compound  symmetry  system  theory  result
ZnCuNiTi  F4̄3m  Cu-site Fe, 1 in 8  HSE06  N(E) within ~0.4 eV of EF 0.483 states/eV per atom
BaIrSnGe  P4/nmm  Pd substituting for Ir, 1 in 8  HSE06  N(E) within ~0.4 eV of EF 0.383 states/eV per atom
Ru₂B₃  P6₃/mmc  B-site Ga (3-fold site), 16.7% Ga  r2SCAN  N(E) within ~0.4 eV of EF 0.271 states/eV per atom
rock-salt tantalum monocarbide  -  Ta-site Pt, 1 in 16  LDA  N(E) within ~0.4 eV of EF 0.364 states/eV per atom
triclinic IrTe2  P-1  As substituting for Te (site 3 of 5), 1 in 30  r2SCAN  N(E) within ~0.4 eV of EF 0.412 states/eV per atom
Al₂AgCo  Cmme  -  WC  N(E) within ~0.4 eV of EF 0.199 states/eV per atom
Zn₂Pd₈P  P4/mmm  -  HSEsol  N(E) within ~0.4 eV of EF 0.409 states/eV per atom
TaMo₂VS₈  Pmm2  Mo-site Cr (site 2 of 2), 1 in 4  optB88-vdW  N(E) within ~0.4 eV of EF 0.519 states/eV per atom; spin polarization near the Fermi level -9.27 %; net μ_spin per cell 1.023 μB; largest atomic spin magnetic moment 1.029 μB